First-principles data

Q: What does PBEsol+D3(BJ) give for a substitutional Cl impurity at the O site (site 2 of 6) in Ca₄LaB₃O₁₀ [Cm] (1/20 substitution) (remark: doubtful: it includes the strain energy of another functional's geometry)?
A: The substitution energy is 4.92 eV.

Q: What does PBEsol give for a substitutional Ag impurity at the Rh site (site 1 of 3) in La₂Rh₄Ge₃Si [P4̄m2] (1/16 substitution)?
A: The substitution energy is 1.50 eV.

Q: What does GAM give for a substitutional As impurity at the P site in BaCu₂P₄ [Fddd] (1/24 substitution) (remark: doubtful: it includes the strain energy of another functional's geometry)?
A: The substitution energy is 0.33 eV.

Q: What does BEEF-vdW give for As substituting for Se (site 4 of 4) in 4H-NbSe2 [P-6m2] (1 in 24)?
A: The substitution energy is 1.56 eV.